DFT results

Formula	Symmetry	Case	Functional	Remark	Result
ScBr (scandium monobromide)	#166	-	r2SCAN+rVV10	the magnetic order is undecided	net spin moment 0.42 μ_B/atom
Pb$_3$Si (111)	#115	-	r2SCAN+rVV10	-	surface energy σ 0.30 J m⁻²
Pt$_3$B (10-10)	#191	-	r2SCAN meta-GGA	-	surface energy σ 1.32 J m⁻²
Pa$_2$PtAl$_3$	#194	-	r2SCAN meta-GGA	-	calculated band gap 0.00 eV
HfNi$_6$Si$_4$ (02-21)	#166	no spin	DFT (PBEsol)	-	surface energy σ 2.04 J m⁻²
HfRhGe (11-21)	#189	-	the study of adsorption in HSE06 (starting from r2SCAN's structures)	on one of two sides that nearly tie	HSE06-calculated hydrogen adsorption energy ΔE_H -0.755 eV
RuPt$_{15}$Si$_8$	#216	-	DFT (PBEsol)	-	mass density 14.87 g/cc; energy relative to competing phases -19 meV/atom; total density of states (TDOS) at E$_F$ 0.22 per eV per atom
Cu$_4$O(AsO$_4$)$_2$	#14	-	r2SCAN meta-GGA	-	largest site-resolved magnetic moment 0.71 μ_B; net magnetization 0.00 T; ferromagnetic stabilization energy relative to the lowest competing magnetic order -21.3 meV per magnetic atom